According to PBEsol, ordered Rb₀.₅K₀.₅AuC₂ in P4̄m2, #115 has a highest zone-center phonon frequency of the computed cell of 2006 1/cm and an energy of mixing ΔE_mix (reference states: KAuC₂ and RbAuC₂, both in space group P42/mmc) of -1.634 meV atom⁻¹. According to PET-MAD-S 1.6 (machine-learned potential), Fr₂LuAgI₃Br₃ in Fmm2, #42 has a highest zone-center phonon frequency of the computed cell of 161.0 1/cm. At the PBEsol level, ordered Na₁.₂₅Li₀.₇₅O in P4̄3m, #215 shows a highest zone-center phonon frequency of the computed cell of 435.7 1/cm. According to HSE06, Na₃Sr₂CaAsSb₂ in Amm2, #38 has a highest zone-center phonon frequency of the computed cell of 211.5 1/cm and an energy of mixing ΔE_mix (reference states: Na₃Sr₃AsSb₂ and Na₃Ca₃AsSb₂, both in space group P6̄2m) of 1.359 meV atom⁻¹. At the MACE-MPA-0 (machine-learned potential) level, TaAu₂Ga in Cmmm, #65 shows a highest zone-center phonon frequency of the computed cell of 129.7 1/cm. At the PET-OMat-S (machine-learned potential) level, V3Cu2 in I4/mmm shows a highest zone-center phonon frequency of the computed cell of 301.4 1/cm. At the HSE06 level, K2CaCdBiSb in I212121 shows a highest zone-center phonon frequency of the computed cell of 203.1 1/cm and an energy of mixing ΔE_mix (reference states: K₂CaCdSb₂ and K₂CaCdBi₂, both in space group P4̄m2) of 1.250 meV atom⁻¹. At the r2SCAN+D3(BJ) level, B3 BeSe shows a highest zone-center phonon frequency of the computed cell of 621.4 1/cm. According to r2SCAN+D3(BJ), Zn2Sn3O8 in C2/m has a highest zone-center phonon frequency of the computed cell of 685.1 1/cm. According to r2SCAN+D3(BJ), BeTe in P4₂/mnm, #136 has a highest zone-center phonon frequency of the computed cell of 513.9 1/cm. According to MACE-MPA-0 (machine-learned potential), SrSnP in P2₁/m, #11 has a highest zone-center phonon frequency of the computed cell of 260.8 1/cm. At the PBEsol level, HgPbS2 in P-4m2 shows a highest zone-center phonon frequency of the computed cell of 264.4 1/cm. According to SevenNet-l3i5 (machine-learned potential), TiTe in Pnma has a highest zone-center phonon frequency of the computed cell of 238.6 1/cm. At the r2SCAN level, MnGaSi in P4/nmm, #129 shows a highest zone-center phonon frequency of the computed cell of 471.0 1/cm. According to r2SCAN, Ga₅N₄P in Imm2, #44 has a highest zone-center phonon frequency of the computed cell of 669.1 1/cm. According to MACE-MPA-0+D3(BJ) (machine-learned potential), GaBiIn₂S₆ in Cm, #8 has a highest zone-center phonon frequency of the computed cell of 333.8 1/cm. According to LDA, Bi₂Te₃ in C2/m, #12 has a highest zone-center phonon frequency of the computed cell of 141.2 1/cm. According to MACE-MPA-0 (machine-learned potential), HfZr2O3 in P-62c has a highest zone-center phonon frequency of the computed cell of 566.7 1/cm and an energy of mixing ΔE_mix (reference states: ZrO and HfO, both in space group P6̄2m) of -24.17 meV atom⁻¹. According to PET-OMAD-S (machine-learned potential), BaSrGa2Si2 in Pmm2 has a highest zone-center phonon frequency of the computed cell of 354.8 1/cm and an energy of mixing ΔE_mix (reference states: SrGaSi and BaGaSi, both in space group P6̄m2) of 5.926 meV atom⁻¹. According to PBEsol, AuAsO₄ in C2/c, #15 (remark: doubtful: it relaxed to a cell whose proportions differ from the given one's by over 8%) has a highest zone-center phonon frequency of the computed cell of 831.0 1/cm. At the SevenNet-l3i5+D3(BJ) (machine-learned potential) level, ordered HgSe₀.₂₅S₀.₅Te₀.₂₅ in Pm, #6 shows a highest zone-center phonon frequency of the computed cell of 287.1 1/cm and an energy of mixing ΔE_mix (reference states: Hg₄S₃Te and Hg₄Se₃Te, both in space group Amm2) of -2.845 meV atom⁻¹. According to SevenNet-l3i5 (machine-learned potential), FeRuPt4 in Cmmm has a highest zone-center phonon frequency of the computed cell of 228.9 1/cm. According to LDA, BiSeBr in P2₁/m, #11 has a highest zone-center phonon frequency of the computed cell of 183.6 1/cm. According to MACE-MPA-0 (machine-learned potential), D022 NbAl₃ has a highest zone-center phonon frequency of the computed cell of 364.5 1/cm.